DFT results

According to r2SCAN, scheelite EuVO$_4$ (calculated at 300 K) has a third-order force as a percentage of the second-order force for classical thermal displacements of 15, a percentage contribution of four-phonon processes to the scattering of heat-carrying phonons of 3 and a coherences' conductivity κ$_C$ as a percentage of total lattice thermal conductivity of 5. According to r²SCAN+rVV10, Be1 I2 (I4$_1$/acd) (calculated at 600 K) has a third-order force as a percentage of the second-order force for classical thermal displacements of 27, a percentage contribution of four-phonon processes to the scattering of heat-carrying phonons of 16 and a coherences' conductivity κ$_C$ as a percentage of total lattice thermal conductivity of 40. At the r²SCAN+rVV10 level, Ba2Bi2O2Se3 (C2/m) (at 300 K) shows a third-order force as a percentage of the second-order force for classical thermal displacements of 20, a percentage contribution of four-phonon processes to the scattering of heat-carrying phonons of 13 and a coherences' conductivity κ$_C$ as a percentage of total lattice thermal conductivity of 10. At the r2SCAN level, B1 La1 O5 Si1 (P3$_1$) (calculated at 600 K) shows a third-order force as a percentage of the second-order force for classical thermal displacements of 18, a percentage contribution of four-phonon processes to the scattering of heat-carrying phonons of 11 and a coherences' conductivity κ$_C$ as a percentage of total lattice thermal conductivity of 29. According to r²SCAN+rVV10, P2 S3 (Pmn2$_1$) (calculated at 600 K) has a third-order force as a percentage of the second-order force for classical thermal displacements of 22, a percentage contribution of four-phonon processes to the scattering of heat-carrying phonons of 15 and a coherences' conductivity κ$_C$ as a percentage of total lattice thermal conductivity of 11. At the r2SCAN level, Ca2 Li4 Mg1 N6 Si2 (C2/m) (calculated at 600 K) shows a third-order force as a percentage of the second-order force for classical thermal displacements of 21, a percentage contribution of four-phonon processes to the scattering of heat-carrying phonons of 13 and a coherences' conductivity κ$_C$ as a percentage of total lattice thermal conductivity of 19. According to r²SCAN+rVV10, Cl6 Cs2 Se1 (Fm-3m) (calculated at 300 K) has a third-order force as a percentage of the second-order force for classical thermal displacements of 22, a percentage contribution of four-phonon processes to the scattering of heat-carrying phonons of 17 and a coherences' conductivity κ$_C$ as a percentage of total lattice thermal conductivity of 12. At the r²SCAN+rVV10 level, ordered Bi$_2$Te$_{1.5}$Se$_{1.5}$ (Cm) (calculated at 300 K) shows a third-order force as a percentage of the second-order force for classical thermal displacements of 20, a percentage contribution of four-phonon processes to the scattering of heat-carrying phonons of 6 and a coherences' conductivity κ$_C$ as a percentage of total lattice thermal conductivity of 10. According to r2SCAN, A-type Eu$_2$O$_3$ (calculated at 300 K) has a third-order force as a percentage of the second-order force for classical thermal displacements of 15, a percentage contribution of four-phonon processes to the scattering of heat-carrying phonons of 8 and a coherences' conductivity κ$_C$ as a percentage of total lattice thermal conductivity of 3. At the r2SCAN level, Al5 W1 (P6$_3$22) (calculated at 600 K) shows a third-order force as a percentage of the second-order force for classical thermal displacements of 19, a percentage contribution of four-phonon processes to the scattering of heat-carrying phonons of 6 and a coherences' conductivity κ$_C$ as a percentage of total lattice thermal conductivity of 10. According to r2SCAN, orthorhombic MgAlB$_{14}$ (calculated at 300 K) has a third-order force as a percentage of the second-order force for classical thermal displacements of 13, a percentage contribution of four-phonon processes to the scattering of heat-carrying phonons of 10 and a coherences' conductivity κ$_C$ as a percentage of total lattice thermal conductivity of 6. At the r²SCAN+rVV10 level, Al2 Mg2 S5 (P-3m1) (calculated at 300 K) shows a third-order force as a percentage of the second-order force for classical thermal displacements of 18, a percentage contribution of four-phonon processes to the scattering of heat-carrying phonons of 6 and a coherences' conductivity κ$_C$ as a percentage of total lattice thermal conductivity of 2. According to r2SCAN, ordered In$_{0.25}$Al$_{0.75}$As (P-43m) (calculated at 600 K) has a third-order force as a percentage of the second-order force for classical thermal displacements of 23, a percentage contribution of four-phonon processes to the scattering of heat-carrying phonons of 22 and a coherences' conductivity κ$_C$ as a percentage of total lattice thermal conductivity of 1. At the r2SCAN level, O6 Pd1 Te1 Zn1 (P-31c) (calculated at 600 K) shows a third-order force as a percentage of the second-order force for classical thermal displacements of 18, a percentage contribution of four-phonon processes to the scattering of heat-carrying phonons of 16 and a coherences' conductivity κ$_C$ as a percentage of total lattice thermal conductivity of 11. According to r2SCAN, D022 TaAl$_3$ (calculated at 300 K) has a third-order force as a percentage of the second-order force for classical thermal displacements of 11, a percentage contribution of four-phonon processes to the scattering of heat-carrying phonons of 5 and a coherences' conductivity κ$_C$ as a percentage of total lattice thermal conductivity of 0.00. At the r2SCAN level, alpha-FeP$_4$ (P2$_1$/c) (calculated at 300 K) shows a third-order force as a percentage of the second-order force for classical thermal displacements of 11, a percentage contribution of four-phonon processes to the scattering of heat-carrying phonons of 3 and a coherences' conductivity κ$_C$ as a percentage of total lattice thermal conductivity of 1.